## perovskite BaTiO3 with 1 Mg for Ti and 1 O vacancy in 8 formula units, lowest arrangement found, stress-free, space group Cm
r²SCAN+rVV10 results
remark: not checked against measurements
oxygen character of the valence-band-edge states: 0.98
relative contribution of Ti orbitals to the CB edge: 0.92
relative contribution of O orbitals to the CB edge: 0.07

## perovskite BaTiO<sub>3</sub> supercell of 8 formula units with 1 Ti replaced by Zn and another 2 by Ta, lowest arrangement found, stress-free, space group Cm
r²SCAN+rVV10 results
remark: not checked against measurements
oxygen character of the valence-band-edge states: 0.76
zinc character of the valence-band-edge states: 0.18
titanium character of the valence-band-edge states: 0.05
relative contribution of Ti orbitals to the CB edge: 0.76
relative contribution of Ta orbitals to the CB edge: 0.14
relative contribution of O orbitals to the CB edge: 0.09

## perovskite-phase BaZrO<sub>3</sub> with Hf occupying 6 of the Zr sites in 8 formula units, one quasi-random cell, stress-free, space group P4/mmm
r²SCAN+rVV10 results
remark: not checked against measurements
oxygen character of the valence-band-edge states: 0.99
relative contribution of Hf orbitals to the CB edge: 0.50
relative contribution of Zr orbitals to the CB edge: 0.39
relative contribution of Ba orbitals to the CB edge: 0.07

## perovskite KTaO3, (111) film at 0% biaxial strain, space group Pm-3m
r²SCAN+rVV10 results
remark: not checked against measurements
oxygen character of the valence-band-edge states: 1
relative contribution of Ta orbitals to the CB edge: 0.94

## perovskite BaZrO<sub>3</sub> supercell of 8 formula units with 1 Zr replaced by Y and another 1 by Nb, lowest arrangement found, stress-free, space group P4/m
r²SCAN+rVV10 results
remark: not checked against measurements
oxygen character of the valence-band-edge states: 0.89
yttrium character of the valence-band-edge states: 0.08
relative contribution of Nb orbitals to the CB edge: 0.51
relative contribution of Zr orbitals to the CB edge: 0.38
relative contribution of O orbitals to the CB edge: 0.08

## perovskite-type GdScO<sub>3</sub>, (110) film at 0% biaxial strain, space group P-1
r²SCAN+rVV10 results
remark: not checked against measurements; 4f levels left out
oxygen character of the valence-band-edge states: 0.95
relative contribution of Sc orbitals to the CB edge: 0.78
relative contribution of Gd orbitals to the CB edge: 0.13
relative contribution of O orbitals to the CB edge: 0.09

## rutile-phase TiO<sub>2</sub> containing 1 Sr in place of Ti and 1 vacant O site per 12 formula units, lowest arrangement found, stress-free, space group P1
r²SCAN+rVV10 results
remark: not checked against measurements; the rutile cell is probably only metastable; the rutile cell is partly reconstructed; the rutile cell can't hold a distortion that may lower it
oxygen character of the valence-band-edge states: 0.97
relative contribution of Ti orbitals to the CB edge: 0.94
relative contribution of O orbitals to the CB edge: 0.05

## coherent periodic TiO<sub>2</sub>/GeO<sub>2</sub> multilayer in the anatase structure with (001)-oriented layers, 2 and 1 cation planes in turn, stress-free, space group C2/c
r²SCAN+rVV10 results
remark: not checked against measurements
oxygen character of the valence-band-edge states: 0.94
titanium character of the valence-band-edge states: 0.06
relative contribution of Ti orbitals to the CB edge: 0.98